Computed values

triclinic C8H3Cl3N2O2 (P-1, No. 2) | r2SCAN+rVV10 shifted to the HSE06 gap | refractive index at 589 nm (at 46° from c): 1.55 | refractive index at 589 nm (at 19° from b): 2.04 | refractive index at 589 nm (at 32° from a): 2.21
Ba2Zn2Bi2O (P63/mmc) | r2SCAN+rVV10 | field gradient Vzz (Zn): -2.99 ×10²¹ V/m² | field gradient's asymmetry (Zn): 0.00 | quadrupole coupling size (Zn): 8.83 MHz | highest NQR line (Zn): 2.65 MHz | field gradient Vzz (Bi): -43.3 ×10²¹ V/m² | field gradient's asymmetry (Bi): 0.00
tetragonal Fe2PtAl (P4/mmm, No. 123) | r²SCAN | magnetisation: 1.20 T | spin polarisation at Fermi level: -51 %
triclinic BaCu2(AsO4)2 (P-1, No. 2) | r²SCAN | elastic constant (C44): 29.3 GPa | elastic constant (C55): 33.7 GPa | elastic constant (C66): 25.7 GPa | elastic constant (C14): -10.6 GPa | elastic constant (C15): -0.4 GPa | elastic constant (C16): 12.1 GPa
tetragonal La5GaTe4 (I4/m, No. 87) | r2SCAN+rVV10 | wavelength (dip in reflectance): 480 nm | reflectance (dip in reflectance): 20 %
HfZrAu (P4/mmm) | r²SCAN | volume: 21 Å³ per atom
monoclinic SrSn2F6 (C2/c, No. 15) | HSE06 | calculated least direct gap: 4.68 eV | calculated band gap with spin-orbit coupling: 4.62 eV | calculated least direct gap with spin-orbit coupling: 4.67 eV
Zr6FePd2 (P-62m) | r²SCAN | volume: 20 Å³ per atom
C7H5N3O (P21/c) | HSE06 | calculated least direct gap: 3.48 eV | calculated band gap with spin-orbit coupling: 3.48 eV
tetragonal In2Se3 (I4_1md, No. 109) | r2SCAN+rVV10 | electron density of states mass: 0.23 m_e | effective density of conduction states at 300 K: 2.7e+18 per cm³ | distance to the next conduction band: 0.83 eV | hole mass: 1.1 m_e | hole density of states mass: 2.0 m_e | effective density of valence states at 300 K: 7.4e+19 per cm³
orthorhombic LaCuZr2N4 (Cmcm, No. 63) | r2SCAN shifted to the HSE06 gap | refractive index at 589 nm (along a): 3.32 | refractive index at 589 nm (along b): 3.03 | refractive index at 589 nm (along c): 3.19
orthorhombic PtZnSi (Pnma, No. 62) | r²SCAN | reflectance (450 nm): 48 % | reflectance (550 nm): 49 % | reflectance (633 nm): 56 % | reflectance (650 nm): 58 %